First-principles data

## CaAg3 (Pm-3m)
GGA-PBE results
formation energy: -0.15 eV/atom

## defect chalcopyrite CdAl$_{2}$S$_{4}$
PET-OMat-S (machine-learned potential) results
formation energy: -0.98 eV/atom

## CsCl-type RuSi (Pm-3m)
GGA-PBEsol results
formation energy: -0.72 eV/atom
experimental value: RuSi (phase not stated): formation enthalpy = -84.098 kJ/mol, or -0.43581 eV/atom

## Hf$_{3}$ZrN$_{4}$ (P-6m2)
LDA results
remark: doubtful: it includes the strain energy of another functional's geometry
formation energy: -2.38 eV/atom